When the cesium lithium nickel fluoride CsLiNiF₆ [#149] is calculated with HSE06, the ρ is 3.470 g/cc, the mean nearest-neighbor separation is 1.935 angstrom, the lattice parameter a is 5.153 angstrom, the c is 6.504 angstrom and the average nearest-neighbor distance at the 6-coordinate Ni site is 1.771 angstrom.
We ran rev-vdW-DF2 on WPt intermetallic [#51] and found that its density of electronic states g(E) within roughly 0.4 eV on either side of the Fermi level is 0.619 states/eV per atom.